DFT results

Q: What does r2SCAN+rVV10 give for W(NtBu)2(NMe2)2 adsorbed on Si(100)-(2×1), with one F on each dimer atom (coverage 0.42 per nm², intact) (remark: at best metastable, as a reacted form is lower in r2SCAN+rVV10)?
A: The shortest bond from adsorbate W to surface F is 2.45 Å, the shortest bond from adsorbate N to surface Si is 1.90 Å, the largest change in W-N bond length on adsorption is 0.265 Å, the largest change in C-N bond length on adsorption is 0.047 Å and the largest change in C-H bond length on adsorption is -0.010 Å.